DFT results

According to r2SCAN meta-GGA, BaO12Pb3Ti4 (#25) has an enthalpy of formation of -2.8 eV/atom. According to r2SCAN meta-GGA, LaNiPd (#187) has an enthalpy of formation of -0.5 eV/atom. At the r2SCAN meta-GGA level, BiPt4Sn12 (#204) shows an enthalpy of formation of -0.2 eV/atom. At the r2SCAN meta-GGA level, ordered Ba0.5Sr0.5Sn3 (#187) shows an enthalpy of formation of -0.4 eV/atom. According to r²SCAN+rVV10, Y4AsTe3 (I4/mmm) has an enthalpy of formation of -1.6 eV/atom. According to r²SCAN+U, CaNi4O6 (Cmcm) has an enthalpy of formation of -1.5 eV/atom. At the r2SCAN meta-GGA level, CCaSbY2 (#123) shows an enthalpy of formation of -0.8 eV/atom. According to r²SCAN+rVV10, Br8H2RbSb (#2) has an enthalpy of formation of -0.7 eV/atom. According to r²SCAN+rVV10, K2S3Th (#12) has an enthalpy of formation of -2.0 eV/atom. At the r2SCAN meta-GGA level, CrMn3Rh12 (P4/mmm) shows an enthalpy of formation of -0.2 eV/atom. At the r2SCAN meta-GGA level, Ga2NiPt4Sc (#123) shows an enthalpy of formation of -0.8 eV/atom. According to r²SCAN+rVV10, C3H3N3O2 (#14) has an enthalpy of formation of -0.1 eV/atom. At the r2SCAN meta-GGA level, lead thiosilicate (#14) shows an enthalpy of formation of -0.8 eV/atom. According to r²SCAN+rVV10, AuI4In (#82) has an enthalpy of formation of -0.4 eV/atom. At the r2SCAN meta-GGA level, Fe8Mo3Zr (#156) shows an enthalpy of formation of 0.1 eV/atom. According to r2SCAN meta-GGA, Fe3NiPt12 (#123) has an enthalpy of formation of -0.2 eV/atom. At the r2SCAN meta-GGA level, Ba4O12PbZr3 (#229) shows an enthalpy of formation of -3.2 eV/atom. At the r²SCAN+rVV10 level, GeI8Rb3Tl3 (#166) shows an enthalpy of formation of -1.0 eV/atom. At the r2SCAN meta-GGA level, dioptase (CuSiO3·H2O) shows an enthalpy of formation of -1.7 eV/atom. Experimentally, it has a formation enthalpy of -324.8 kcal/mol for CuSiO3(H2O) (dioptase). At the r²SCAN+rVV10 level, Cl5Cs2SeTa (#107) shows an enthalpy of formation of -1.9 eV/atom. According to r²SCAN+rVV10, Bi3Cl5O10Te4 (#12) has an enthalpy of formation of -1.2 eV/atom. According to r2SCAN meta-GGA, Ag2F7Tc (#15) has an enthalpy of formation of -1.9 eV/atom. According to r²SCAN+rVV10, RbBeP (C2/m) has an enthalpy of formation of -0.6 eV/atom. According to r2SCAN meta-GGA, Fe4Pd5 (#193) has an enthalpy of formation of -0.1 eV/atom. At the r²SCAN+rVV10 level, CaCl8Np2 (#12) shows an enthalpy of formation of -2.6 eV/atom. At the r2SCAN meta-GGA level, CeEuN2 (R-3m) shows an enthalpy of formation of -1.5 eV/atom. At the r2SCAN meta-GGA level, Ca2Ni7P4 (#31) shows an enthalpy of formation of -0.8 eV/atom. At the r2SCAN meta-GGA level, B2PuRe (#62) shows an enthalpy of formation of -0.4 eV/atom. According to r2SCAN meta-GGA, Li5Pd6Sn (#65) has an enthalpy of formation of -0.5 eV/atom. According to r2SCAN meta-GGA, Sr2Ge2S5 (P21/c) has an enthalpy of formation of -1.4 eV/atom. At the r2SCAN meta-GGA level, Li2O6PaW (#2) shows an enthalpy of formation of -2.8 eV/atom. At the r²SCAN+rVV10 level, AgGaSe3Zn (#8) shows an enthalpy of formation of -0.6 eV/atom.